Simulation summary

At the HSE06 level, the V_N–P_N complex in alpha-GaN (spin magnetic moments of 1 and 0 μB in charge states 0 and -1, respectively) shows a mass-weighted displacement ΔQ between the charge states (0/-1) of 2.57 amu^½ Å and a largest displacement of an atom between the charge states (0/-1) of 0.16 Å.
At the HISS level, the V_O–C_O complex in corundum (Al2O3) (μ_tot(q = +2) = 0 μB, μ_tot(q = +1) = 1 μB, q = +2 in a metastable atomic configuration) shows a mass-weighted displacement ΔQ between the charge states (+2/+1) of 4.34 amu^½ Å and a largest displacement of an atom between the charge states (+2/+1) of 0.73 Å.
At the HISS level, the F_i–Li_Zn complex in ZnGaInO4 [No. 10] (ordered cation arrangement, net magnetization 4 μB (q = +2), 3 μB (q = +1)) (remark: the same atoms are lower as another defect) shows a mass-weighted displacement ΔQ between the charge states (+2/+1) of 4.31 amu^½ Å and a largest displacement of an atom between the charge states (+2/+1) of 0.34 Å.
At the DD-r²SCAN level, the H_i–C_O complex in ZrHfO4 [No. 7] (O position, neighbour shell 1 Hf + 2 Zr averaging 2.11 Å, spin moment 0 μB at q = +3, 1 μB at q = +2, metastable at q = +2) (remark: it has rearranged away from the named sites; one charge is never the lowest (negative U)) shows a mass-weighted displacement ΔQ between the charge states (+3/+2) of 4.11 amu^½ Å and a largest displacement of an atom between the charge states (+3/+2) of 0.45 Å.